Calculated properties

## bixbyite indium sesquioxide, interstitial nitrogen, charge +3, no free-carrier scattering
PBEsol (partly with r2SCAN force constants) + T-matrix and Boltzmann transport results
remark: the same calculation in r2SCAN missed its lab check on dopants that give free carriers; the defect's scattering is probably a little low; rough, as an atom is too loosely held to be harmonic
defect concentration at which κ$_{latt}$(300 K) is 10% below its defect-free value: 1.9e+19 per cm³
defect concentration at which κ$_{latt}$(300 K) is 50% below its defect-free value: 3.3e+20 per cm³

## W-doped InGaZnO$_{4}$ (R3m, 4% of In sites, 4.9×10²⁰ cm⁻³), crystal with Ga and Zn in separate layers, periodic array of neutral dopants, at the undoped r2SCAN lattice, site symmetry 3m, no spin-orbit coupling
DFT-r2SCAN results
remark: not checked against measurements; dopant states pin the Fermi level, so the carrier count is an estimate
Fermi energy measured from the bottom of the conduction band for rigid filling of the undoped host bands with as many electrons: 0.659 eV
DOS at the Fermi level in the rigid-band approximation (undoped host, same electron density): 9.7e+20 per eV per cm³

## the reaction Si2H6* → 2 SiH3* on Si-terminated tetragonal MoSi2(112) precovered with 19.4 Mo per nm², 1.24 nm² cell
harmonic transition-state theory on optB88-vdW//rev-vdW-DF2 results
remark: the same calculation in rev-vdW-DF2 missed its lab check on clean surfaces' barriers; the surface itself rearranges; the layer rearranges into a lower form than its reference; the path may rise further; only an estimate, as no saddle converged; further bonds break past the saddle
log10 of the fraction of gas-phase collisions with the surface that lead to reaction at 300 °C: 0.0

## SiI$_{2}$ adsorbed on the Si-terminated Mo$_{3}$Si(110) surface pre-covered by 4.4 Cl nm⁻², 1.35 nm² cell
optB88-vdW//rev-vdW-DF2 results
remark: the same calculation in rev-vdW-DF2 missed its lab check on clean surfaces
adsorption energy E$_{ads}$ (negative = bound): -2.87 eV

## metallic rhodium [Fm$\bar{3}$m, #225], Ag randomly substituted for Rh, 5.8 per 100 lattice sites, atoms at rest, averaged over directions
r2SCAN + Kubo-Greenwood on PBEsol geometries results
residual resistivity ρ$_{0}$: 13.3 μΩ·cm
residual electrical resistivity normalized by defect concentration: 2.3 μΩ cm per % of sites

## ordered In$_{0.25}$Al$_{0.75}$As [P$\bar{4}$3m, #215], interstitial argon, an ordered alloy
DFT-r2SCAN results
Bader charge on Ar for defect charge state q = +2: -0.11 e
Bader charge on Ar for defect charge state q = 0: -0.21 e

## breaking of the Ta-O bond in a cluster model of Ta$_{2}$O$_{5}$, TaO(OH)$_{2}$-OTaO(OH)$_{2}$, on reaction with F⁻ in the aqueous phase, 2 further explicit waters, etchant at 1 mol/L, a path on which the metal first binds the new group
ωB97M-V/C-PCM//B3LYP-D4 results
remark: this method missed its lab check; rough, as its top isn't a saddle; the metal has fewer neighbors than in many solids, so may react far more easily than its film; the metal may hold too few waters; ωB97M-V's barriers on metals are below measured ones; forms with a further bridge, which can be much lower, were left out
effective activation Gibbs energy at 25 °C (maximum rise above the lowest preceding minimum, reactants included): 56.2 kJ/mol
log10 of the per-bond transition state theory rate in s⁻¹ at 25 °C in 1 M etchant: 2.9

## β-Ga2O3 [C2/m], Ge on Ga's site next to Ti on Ga's site, charge +1, spin 1/2, on the Ga site with 4 O at a mean 1.84 Å and the Ga site with 6 O at a mean 2.00 Å, about C1 symmetry, nucleus: Ga with 4 O at 1.82 to 1.88 Å, 3.32 Å from the atom with the most spin
DFT-HSE06 results
remark: rough, as it's sensitive to the k-mesh; the isotropic part lacks core polarization
smallest-magnitude principal value of the ⁶⁹Ga hyperfine tensor: 42.9 MHz
⁶⁹Ga principal hyperfine coupling constant (second largest in magnitude): 43.3 MHz
largest-magnitude principal value of the ⁶⁹Ga hyperfine tensor: 47.1 MHz